{"compound": "4H-silicon carbide", "system": "defect pair of a F interstitial and a B substitutional on Si (F_i–B_Si), 4H polytype, charge -1, spin 1/2, on the quasi-cubic site of Si, about C1 symmetry, nucleus: Si with 4 C at 1.83 to 1.91 Å, 1.83 Å from the atom with the most spin", "method": "r²SCAN on HSE06 geometries", "remark": "this charge is never the stable one", "Voronoi atomic spin population ρ [electrons]": 0.007}